| Crystal | System | Functional | Remark | Result |
|---|---|---|---|---|
| (0001)-oriented β-Si3N4 with 6.0 NH2 and 6.0 NH surface species per nm² | band of the symmetric N-H stretch of weakly hydrogen-bonded NH2 bonded to Hf and Si (one mode per cell) at the reacting site before the step N-HfCl3* + NH3 → N-HfCl2(NH2)* + HCl (earlier: HfCl4 binds at N-H and loses Cl as HCl), lateral cell size 1.5 nm² | rev-vdW-DF2 | such values missed their lab check in r2SCAN+rVV10 | vibrational frequency in the harmonic approximation 3349 cm^-1 |
| α-cristobalite SiO2(101) surface with 4.9 single silanol groups per nm² | band of the torsion of OH bonded to Si (one mode per cell) at the reacting site after the step O-HfCl3* + NH3 → O-HfCl2(NH2)* + HCl (earlier: HfCl4 binds at O-H and loses Cl as HCl), lateral cell size 1.6 nm² | r2SCAN+rVV10 | such values missed their lab check in r2SCAN+rVV10; the product may have lower forms | vibrational frequency in the harmonic approximation 889 cm^-1; harmonic wavenumber ν̃ of the deuterated analogue (D instead of H) 645 cm^-1 |